Simulation summary

## CuCd2GaSe4 [I-4], -3.6% biaxial strain in the (110) plane, other dimensions held
SevenNet-l3i5 (machine-learned potential) results
lowest optical phonon frequency at Γ (imaginary shown as negative): 37.02 cm-1